When ZrO2:Ti (Pca2₁, Ti on 12.5% of cation sites) (on a (001) polar-phase template at -2% epitaxial strain, in its own energetically favored orientation, one Zr28Ti4O64 quasirandom configuration) is calculated with r2SCAN+rVV10, the average Bader charge per Ti atom is 2.35 e, the average Bader charge per Zr atom is 2.69 e and the average Bader charge per O atom is -1.32 e.